Q: What does MACE-MPA-0 (machine-learned potential) give for a two-dimensional structure of germanium disulfide (-1.5% in-plane uniaxial strain perpendicular to the shortest lattice vector)?
A: The energy difference ΔE with respect to the unstrained lattice is 1.776 meV atom⁻¹ and the uniaxial stress (tension positive) is -0.942 N/m.

Task: estimate the DFT (PBE) result for the scandium lead niobium oxide ScPb<sub>2</sub>NbO<sub>6</sub> [Pmm2] (shear strain of +3% between the [010] and [001] directions) (remark: doubtful: the cells may differ in a second way, such as a distortion that only some of them made, so their differences needn't come from the stated change).
Answer: energy difference ΔE with respect to the unstrained lattice 0.987 meV atom⁻¹ and shearing stress 1.120 GPa

Task: estimate the DFT (r2SCAN) result for BaSrHf2O6 (barium strontium hafnium oxide) [P4/mmm] (+1% uniaxial strain along [110]).
Answer: energy difference ΔE with respect to the unstrained lattice 1.069 meV atom⁻¹ and uniaxial stress (tension positive) 2.592 GPa

Task: estimate the PET-OMat-S (machine-learned potential) result for the tantalum titanium nitride TaTiN<sub>2</sub> [Imm2] (biaxial ε<sub>∥</sub> = +3%, (010) plane).
Answer: energy difference ΔE with respect to the unstrained lattice 36.77 meV atom⁻¹ and direction-averaged in-plane stress σ<sub>ip</sub> (positive for tension) 18.10 GPa

Q: What does PET-OMat-S (machine-learned potential) give for cubic barium titanate (biaxial ε<sub>∥</sub> = +2.4%, (001) plane)?
A: The energy difference ΔE with respect to the unstrained lattice is 13.16 meV atom⁻¹ and the direction-averaged in-plane stress σ<sub>ip</sub> (positive for tension) is 6.394 GPa.

Q: What does PET-OMat-S (machine-learned potential) give for the scandium gallium oxide ScGaO<sub>3</sub> [C2/m] (biaxial ε<sub>∥</sub> = +2.4%, (010) plane)?
A: The energy difference ΔE with respect to the unstrained lattice is 11.94 meV atom⁻¹ and the direction-averaged in-plane stress σ<sub>ip</sub> (positive for tension) is 6.420 GPa.

Q: What does DFT (PBEsol) give for the lithium bismuth niobium oxide LiBi<sub>2</sub>NbO<sub>6</sub> [Pm] (+3% (010) biaxial strain, out-of-plane dimension fixed)?
A: The energy difference ΔE with respect to the unstrained lattice is 5.988 meV atom⁻¹ and the direction-averaged in-plane stress σ<sub>ip</sub> (positive for tension) is 2.344 GPa.

Q: What does MACE-MPA-0 (machine-learned potential) give for the iron nickel boride Fe<sub>3</sub>NiB<sub>2</sub> [Fmm2] (-3% [001] uniaxial strain)?
A: The energy difference ΔE with respect to the unstrained lattice is 9.325 meV atom⁻¹ and the uniaxial stress (tension positive) is -11.19 GPa.

Q: What does PET-OMAD-S (machine-learned potential) give for T′-phase lanthanum cuprate (+1.5% [100] uniaxial strain)?
A: The energy difference ΔE with respect to the unstrained lattice is 2.165 meV atom⁻¹ and the uniaxial stress (tension positive) is 3.171 GPa.

Q: What does PET-MAD-S 1.6 (machine-learned potential) give for the hafnium zirconium titanium oxide Hf<sub>2</sub>ZrTiO<sub>8</sub> [Pm] (biaxial ε<sub>∥</sub> = -2.4%, (001) plane)?
A: The energy difference ΔE with respect to the unstrained lattice is 10.72 meV atom⁻¹ and the direction-averaged in-plane stress σ<sub>ip</sub> (positive for tension) is -6.674 GPa.

Task: estimate the DFT (PBEsol) result for PbSi2C3 [P63mc] (-1.5% biaxial strain in the (11-20) plane).
Answer: energy difference ΔE with respect to the unstrained lattice 7.537 meV atom⁻¹ and direction-averaged in-plane stress σ<sub>ip</sub> (positive for tension) -6.324 GPa

Q: What does DFT (PBEsol) give for Sn<sub>2</sub>S<sub>3</sub>Se [Ima2] (biaxial ε<sub>∥</sub> = -1%, (001) plane)?
A: The energy difference ΔE with respect to the unstrained lattice is 1.433 meV atom⁻¹ and the direction-averaged in-plane stress σ<sub>ip</sub> (positive for tension) is -0.907 GPa.

Task: estimate the PET-OMat-S+D3(BJ) (machine-learned potential) result for WMoS4 [R3m] (+2.25% biaxial strain in the (0001) plane, other dimensions held).
Answer: energy difference ΔE with respect to the unstrained lattice 14.44 meV atom⁻¹ and direction-averaged in-plane stress σ<sub>ip</sub> (positive for tension) 5.716 GPa

Q: What does PET-OMat-S (machine-learned potential) give for the vanadium manganese aluminum boride VMnAl<sub>2</sub>B<sub>2</sub> [Amm2] (biaxial ε<sub>∥</sub> = +2%, (001) plane)?
A: The energy difference ΔE with respect to the unstrained lattice is 8.212 meV atom⁻¹ and the direction-averaged in-plane stress σ<sub>ip</sub> (positive for tension) is 6.165 GPa.

Task: estimate the MACE-MPA-0 (machine-learned potential) result for BeHgZn2Te4 [Pm] (+4.5% biaxial strain in the (001) plane).
Answer: energy difference ΔE with respect to the unstrained lattice 28.48 meV atom⁻¹ and direction-averaged in-plane stress σ<sub>ip</sub> (positive for tension) 3.258 GPa

Q: What does DFT (PBE) give for a sheet of Bi2Te3 (+2% biaxial strain in its plane)?
A: The energy difference ΔE with respect to the unstrained lattice is 5.405 meV atom⁻¹ and the mean in-plane stress (σ<sub>xx</sub> + σ<sub>yy</sub>)/2 (negative in compression) is 1.240 N/m.